DFT results

| crystal | symmetry | case | theory | remark | result |
|---|---|---|---|---|---|
| HfTiO4 | P2/c | F on O's site, site 4g at 0.24 0.08 0.59 | r2SCAN with HSE06 band edges | further charges may be stable | number of unpaired electrons in the +1 charge state 0.00; number of unpaired electrons in the 0 charge state 1 |
| Na$_{3}$Cd$_{2}$AsO$_{6}$ | C2/m | magnesium at the sodium position (Mg$_{\mathrm{Na}}$), on the 4g position, fractional coordinates 0, 0.34, 0 | r2SCAN with HSE06 band edges | - | number of unpaired electrons in the +1 charge state 0.00; number of unpaired electrons in the 0 charge state 1; number of unpaired electrons in the -1 charge state 0.00 |